Computed values

formula & symmetry & system & functional & remark & result \\
\hline
a-SiO2 with a surface OH coverage of 4.1 per nm² & - & reaction O-H* + Hf(OiPr)4 → O-Hf(OiPr)3* + iPrOH (Hf(OiPr)4 = tetraisopropoxohafnium) at a full inhibitor layer of bis(dimethylamino)dimethylsilane (bound by SiMe2(NMe2)2 + H* → SiC4H12N* + C2H7N; 2.1 per nm²), in-plane cell area 1.45 nm² & optB88-vdW//r2SCAN+rVV10 & not checked against measurements; one patch of a glass that a learned potential made; the separated products may be too high; the slab has a lower form & reaction energy to the fully separated products, referenced to the separated reactants -0.56 eV \\
InGaZnO4 & P2/m & (Al_Ga–Zn_Ga) defect complex, Ga and Zn ordered in rows, charge 0, spin 1/2, about Cs symmetry, nucleus: Zn with 4 O at 1.94 to 1.99 Å, part of the defect, 2.54 Å from the atom with the most spin & HSE06 & - & quadrupole coupling constant of ⁶⁷Zn 7.54 MHz; EFG asymmetry parameter η 0.16; net unpaired spin inside the atomic Voronoi polyhedron 0.006 electrons; s-projected spin magnetization within the atom's PAW sphere -0.005 electrons; site-projected net spin of p character (PAW sphere) -0.005 electrons; atomic d spin population ρd (PAW sphere) 0.017 electrons \\
hydroxyl-terminated α-Al2O3(0001) (15.3 μ-OH/nm²) & - & band of the O-H stretch of weakly hydrogen-bonded OH bonded to two Al (3 modes per cell) at the reacting site after the step O-H* + HfCl4 → O-HfCl3* + HCl, 1.4 nm² per periodic cell & PBEsol & such values missed their lab check in r2SCAN+rVV10; the product may have lower forms & ω_harm (intensity-weighted mean) 3541 cm^-1 \\
β-Si3N4(0001) covered with NH2 (6.0 nm⁻²) and NH (6.0 nm⁻²) & - & band of the Si-N stretch of NH2 bonded to Hf and Si (mixed with the motion of the slab's own bonds; 4 modes per cell) at the reacting site after the step N-HfCl3* + NH3 → N-HfCl2(NH2)* + HCl (earlier: HfCl4 binds at N-H and loses Cl as HCl), 1.5 nm² per periodic cell & rev-vdW-DF2 & the product may have lower forms & mean bond length ⟨r⟩ of the stretching bonds 1.769 Å \\
Ni substituting for one Si atom in the top layer of the Co/Si-terminated CoSi(100) surface & - & - & r2SCAN+rVV10 on rescaled rev-vdW-DF2 geometries & the same calculation in rev-vdW-DF2 missed its lab check on pure metals; the slab may have a lower magnetic state; the clean slab may be magnetic; magnetic, but relaxed without spin & substitutional formation energy referenced to ferromagnetic solid Ni and to solid Si 1.98 eV \\
B2 ScAg & Pm-3m & r2SCAN structure & r2SCAN & - & ballistic conductance per unit area across the (001) plane 0.681 ×10¹⁵ S/m²; ballistic conductance per unit area across the (110) plane 0.767 ×10¹⁵ S/m²; ballistic conductance per unit area across the (111) plane 0.809 ×10¹⁵ S/m² \\
near-interface N dangling bond with three Ga back bonds for SiO2 on polar-oriented GaN & - & SiO2/GaN interface 2, nitrogen-polar (000-1) orientation of the GaN, 1.1 Å into the GaN & r2SCAN & one site in one model; the same calculation in HSE06 failed its lab check on Si and SiC & thermodynamic charge-state transition energy (0/-1) from the valence band top of GaN 1.20 eV \\
m-ZrO2 & - & V_Zr defect, charge -1, spin 1/2, about C1 symmetry, nucleus: Zr with 7 O at 2.03 to 2.29 Å, 3.13 Å from the atom with the most spin & r2SCAN on HSE06 geometries & the state is in doubt & e²qQ/h (⁹¹Zr) 20.9 MHz; net unpaired spin inside the atomic Voronoi polyhedron 0.001 electrons \\
the gas-phase dissociative ionization e⁻ + SnMe2(OMe) → SnMe(OMe)⁺ + CH3 + 2 e⁻ & - & - & B2GP-PLYP-D3(BJ)//ωB97X-D3(BJ) & not checked against measurements & 0 K thermochemical threshold energy 9.17 eV \\
aqueous half-reaction [Co(NH3)4(H2O)2]³⁺ + e⁻ ⇌ [Co(NH3)4(H2O)2]²⁺ & - & - & ωB97M-V/C-PCM//B3LYP-D4 with no outer waters and a literature proton hydration energy & the same calculation in ωB97M-V/SMD missed its lab check & standard reduction potential E° versus the standard hydrogen electrode 1.70 V \\
wurtzite AlN & - & Ga_Al defect, neutral, defect concentration 1 × 10²⁰ cm⁻³ & HSE06 (partly with r2SCAN force constants) + T-matrix and Boltzmann transport & the same calculation in r2SCAN missed its lab check & κ_lat perpendicular to c at 300 K 185 W m-1 K-1; κL ∥ c at 300 K 181 W m-1 K-1 \\
one Sb atom on free-standing monolayer 1T-PtSe2 with two Se vacancies, one in each face and as close as they can be & - & where it lands & r2SCAN+rVV10 & this method missed its lab check & perpendicular distance from the mid-plane of the sheet 1.61 Å \\